Computed values

Within WC, BeCd2Hg2Te5 (P1) (remark: doubtful: it includes the strain energy of another functional's geometry) is found to have an energy of mixing from BeCd4Te5 and BeHg4Te5 in the I-4 structure of 1.640 meV/atom.